Computed values

Formula	System	Method	Mean bond length of Zr [Å]
In-doped m-ZrO2 (P21/c), 6.25 cat% In, with 1.56% compensating O vacancies	coherent with the (001) plane of the polar phase at 0% biaxial strain, in its own most stable orientation, one SQS supercell (Zr30In2O63)	r2SCAN+rVV10	2.139